First-principles data

formula; space group; system; theory; median free path (heat carriers) [nm]; median speed (heat carriers) [km/s]; median lifetime (heat carriers) [ps]
Ca2B2O5; P21/c; at 600 K; r2SCAN meta-GGA; 8.5; 3.2; 2.5
CaSr5O6; C2/m, #12; at 300 K; r2SCAN meta-GGA; 59; 3.3; 16
Tl6TeO12; R-3; at 300 K; r2SCAN meta-GGA; 50; 2.0; 16
CuZnCr4S8; F-43m; at 600 K; r2SCAN meta-GGA; 75; 3.0; 23